First-principles data

GGA-PBEsol gives orthorhombic ordered LaZn₂In₀.₂₅Ga₀.₇₅ in Fmm2, no. 42 a cell volume per atom of 20.2 Å^3/atom.

r²SCAN predicts that the Pb_Bi defect in triclinic Pd₂BiO₄ in P1̄, no. 2 (1 out of 4) has a lattice parameter along the a axis of 5.671 Å, a b of 6.044 Å, a lattice parameter c of 6.490 Å, an average nearest-neighbor distance at the 7-coordinate dopant site of 2.563 Å and a ΔV_atom/V_atom of -0.008 %.

HSE12s predicts that a sheet of SnTeS4 in P2/m (4 layers) has a calculated direct gap Eg,dir of 1.547 eV.

PBEsol+D3 gives orthorhombic ordered Mg₀.₅Hg₀.₅S in Pmc2₁, no. 26 a calculated direct gap Eg,dir of 1.102 eV.

HSE predicts that tetragonal BaTeSe₂ in P4mm, no. 99 has a density of states within about 0.4 eV of the Fermi energy of 0.130 states/eV per atom.

HSE gives tetragonal MgLaRu₂Ge₂ in P4mm, no. 99 a density of states within about 0.4 eV of the Fermi energy of 0.308 states/eV per atom.

r²SCAN gives the Ba_La defect in tetragonal LaPd₅P in P4/mmm, no. 123 (1 out of 4) a substitution energy of 1.91 eV.

GGA-PBEsol gives the (100) surface of MgHg2Zn2Te5 in Imm2 (4.4 Å film) an electron affinity (EA) of 3.55 eV.